DFT results

Compound  Symmetry  Functional  Result
CaLaAsSe  R3m  r2SCAN+rVV10  Ca-projected ⟨ω_ph⟩ 168 cm⁻¹; La-projected ⟨ω_ph⟩ 112 cm⁻¹; As-projected ⟨ω_ph⟩ 147 cm⁻¹; Se-projected ⟨ω_ph⟩ 122 cm⁻¹
Cs2O2  Immm  r2SCAN+rVV10  Cs-projected ⟨ω_ph⟩ 73 cm⁻¹; O-projected ⟨ω_ph⟩ 306 cm⁻¹
gamma-SeO2  Pmc21  r2SCAN+rVV10  Se-projected ⟨ω_ph⟩ 233 cm⁻¹; O-projected ⟨ω_ph⟩ 428 cm⁻¹
SrBiVO5  P-1  r2SCAN  Sr-projected ⟨ω_ph⟩ 132 cm⁻¹; Bi-projected ⟨ω_ph⟩ 107 cm⁻¹; V-projected ⟨ω_ph⟩ 420 cm⁻¹; O-projected ⟨ω_ph⟩ 404 cm⁻¹
SrHfGeO5  C2/c  r2SCAN  Sr-projected ⟨ω_ph⟩ 131 cm⁻¹; Hf-projected ⟨ω_ph⟩ 160 cm⁻¹; Ge-projected ⟨ω_ph⟩ 304 cm⁻¹; O-projected ⟨ω_ph⟩ 445 cm⁻¹
LaCuSe2  P21/c  r2SCAN  La-projected ⟨ω_ph⟩ 107 cm⁻¹; Cu-projected ⟨ω_ph⟩ 103 cm⁻¹; Se-projected ⟨ω_ph⟩ 139 cm⁻¹
K3Si(NO3)F6  P63/mmc  r2SCAN  K-projected ⟨ω_ph⟩ 120 cm⁻¹; Si-projected ⟨ω_ph⟩ 569 cm⁻¹; N-projected ⟨ω_ph⟩ 938 cm⁻¹; O-projected ⟨ω_ph⟩ 469 cm⁻¹; F-projected ⟨ω_ph⟩ 341 cm⁻¹
HgGeTe  P3m1  r2SCAN+rVV10  Hg-projected ⟨ω_ph⟩ 49 cm⁻¹; Ge-projected ⟨ω_ph⟩ 111 cm⁻¹; Te-projected ⟨ω_ph⟩ 90 cm⁻¹
LiSrP  P63/mmc  r2SCAN  Li-projected ⟨ω_ph⟩ 350 cm⁻¹; Sr-projected ⟨ω_ph⟩ 108 cm⁻¹; P-projected ⟨ω_ph⟩ 205 cm⁻¹
cubic perovskite SrGeO3  -  r2SCAN  Sr-projected ⟨ω_ph⟩ 155 cm⁻¹; Ge-projected ⟨ω_ph⟩ 273 cm⁻¹; O-projected ⟨ω_ph⟩ 411 cm⁻¹
Ba2BiSbO6  R-3  r2SCAN  Ba-projected ⟨ω_ph⟩ 94 cm⁻¹; Bi-projected ⟨ω_ph⟩ 111 cm⁻¹; Sb-projected ⟨ω_ph⟩ 238 cm⁻¹; O-projected ⟨ω_ph⟩ 339 cm⁻¹
AgHg2BSe4  I-4  r2SCAN+rVV10  Ag-projected ⟨ω_ph⟩ 80 cm⁻¹; Hg-projected ⟨ω_ph⟩ 55 cm⁻¹; B-projected ⟨ω_ph⟩ 504 cm⁻¹; Se-projected ⟨ω_ph⟩ 159 cm⁻¹
Sr2InHfO6  P21/c  r2SCAN  ⟨ω_ph⟩ 265 cm⁻¹; Debye temperature θ_D from the average phonon frequency 509 K; largest phonon band gap 58 cm⁻¹; E_ZPE 49.3 meV atom⁻¹; mass-specific isochoric heat capacity at 298 K 0.375 J/(g K)
Co2O(PO4)  C2/c  r2SCAN+U  Co-projected ⟨ω_ph⟩ 223 cm⁻¹; P-projected ⟨ω_ph⟩ 644 cm⁻¹; O-projected ⟨ω_ph⟩ 496 cm⁻¹
Tl6TeO12  R-3  r2SCAN  Tl-projected ⟨ω_ph⟩ 107 cm⁻¹; Te-projected ⟨ω_ph⟩ 240 cm⁻¹; O-projected ⟨ω_ph⟩ 393 cm⁻¹
ZnMoF6  R-3  r2SCAN+U  Zn-projected ⟨ω_ph⟩ 183 cm⁻¹; Mo-projected ⟨ω_ph⟩ 261 cm⁻¹; F-projected ⟨ω_ph⟩ 282 cm⁻¹